Computed values

Compound & Symmetry & Case & Functional & Remark & Theoretical widest band gap in the vicinity of the Fermi level [eV] & Total magnetization of the cell [μB] \\
\hline
InAl$_{7}$As$_{8}$ & Pmm2 & neutral vacancy on the arsenic sublattice (V$_{\mathrm{As}}$) (site 5 of 6), 32-atom cell & B3PW91 & doubtful & 0.587 & 1 \\